DFT results

Pnma Sn2S3(001) on P3221 SiO2(01-11); r²SCAN+rVV10 with HSE06 band edges; VBO (film − the substrate) 3.38 eV; CBO (film − the substrate) -3.26 eV
I4/mmm VNi3(101) on P4/nmm NaMgAs(101), fit 3; r²SCAN+rVV10 with HSE06 band edges (remark: this method failed a lab check: a barrier's change between two metals on one substrate); ΦBn 0.444 eV; ΦBp 1.31 eV
fcc Pt(111)/monoclinic PrCuS2(001) interface; r²SCAN+rVV10; minimum distance across the interface d_min 2.22 angstrom; interfacial dipole energy 0.899 eV
FeSn2 (space group I4/mcm); r2SCAN; crystal density 8.45 g cm⁻³; energy above the lowest-energy combination of other phases 124 meV/atom; cohesive energy (E_coh) 3.60 eV per atom; Fermi-level density of states 0.18 per eV per atom